1. tetragonal Mn2O5S in I4_1/amd, #141: r²SCAN+U density 3.73 g/cm^3
2. Au2ZrOSe4 in Pm: r²SCAN+rVV10 density 6.85 g/cm^3, formation energy ΔEcp relative to the most competing phases 156 meV per atom, cohesive energy 4.32 eV/atom
3. orthorhombic SiCO4 in Pmn2_1, #31: r²SCAN+rVV10 density 2.01 g/cm^3, formation energy ΔEcp relative to the most competing phases 32 meV per atom, cohesive energy 6.17 eV/atom
4. HgMoSe2 in P-6m2: r²SCAN+rVV10 density 8.00 g/cm^3, formation energy ΔEcp relative to the most competing phases 47 meV per atom, cohesive energy 3.56 eV/atom
5. orthorhombic Al4RhYLaSi2 in Amm2, #38: DFT-r2SCAN density 4.45 g/cm^3, formation energy ΔEcp relative to the most competing phases 274 meV per atom, cohesive energy 4.65 eV/atom, electronic DOS g(EF) 0.39 per eV per atom
6. Mn4AsPo2 in I4/mmm: DFT-r2SCAN density 6.59 g/cm^3, cohesive energy 3.19 eV/atom, electronic DOS g(EF) 0.373 per eV per atom
7. Zr2GeO2 in P-3m1: DFT-r2SCAN density 6.41 g/cm^3, formation energy ΔEcp relative to the most competing phases 225 meV per atom, cohesive energy 6.56 eV/atom, electronic DOS g(EF) 0.19 per eV per atom
8. δ1-MoN: DFT-r2SCAN density 9.06 g/cm^3, cohesive energy 5.62 eV/atom, electronic DOS g(EF) 0.528 per eV per atom [experiment: MoN (phase not stated): density 9180 kg/m³, or 9.18 g/cm³]
9. trigonal Sn2Au7C in P-31m, #162: DFT-r2SCAN density 14.27 g/cm^3, formation energy ΔEcp relative to the most competing phases 507 meV per atom, cohesive energy 3.35 eV/atom, electronic DOS g(EF) 0.32 per eV per atom
10. monoclinic WCu3O5 in C2/m, #12: r²SCAN+U density 6.52 g/cm^3, formation energy ΔEcp relative to the most competing phases 142 meV per atom
11. Mo2O5 in Pmmn: r²SCAN+U density 4.69 g/cm^3
12. hexagonal HgFrSb in P6_3/mmc, #194: r²SCAN+rVV10 density 7.42 g/cm^3, formation energy ΔEcp relative to the most competing phases -50 meV per atom, electronic DOS g(EF) 0.03 per eV per atom